Within rev-vdW-DF2, the reaction Hf(NH3)CpCl2* → HfCpCl2* + NH3* on Hf/N-terminated HfN(100) is found to have a length of the breaking Hf-N bond in the transition state of 2.52 Å, a rigid-slab imaginary frequency at the first-order saddle point, given as a positive number of 41 cm⁻¹, a q_Bader(ads) at the TS of -0.49 e and a ΔE_ZPE‡ for the forward reaction of -0.03 eV.